Calculated properties

Formula, Method, Remark, out-of-plane electronic dielectric constant of the film
"Ti(0001) with an YAlO3(110) overlayer, which rearranged", r2SCAN+rVV10, this method missed its lab check, 3.87
Pt(111) with an AlN(11-20) overlayer, r2SCAN+rVV10, this method missed its lab check, 4.20